DFT results

crystal & symmetry & system & method & remark & result \\
\hline
bond cleavage in CH$_3$CH$_2$I* to yield C$_2$H$_5$* and I* on Ru(0001) with an acetylacetonate adlayer of 2.5 ligands nm⁻² & - & 1.59 nm² cell, acac: acetylacetonate & harmonic transition-state theory on RPBE//rev-vdW-DF2 & any barrier to entering the layer is left out & log10 of the reaction probability per collision from the gas (300 °C, if the layer doesn't block it) -15.2 \\
zirconium diboride (ZrB$_2$) & P6/mmm & vacancy-mediated La diffusion, substituting for Zr, as a complex with a vacant Zr site & RPBE on r2SCAN geometries & not checked against measurements; may not be converged with the cell's size & solute-vacancy binding energy (positive if they attract) 0.02 eV \\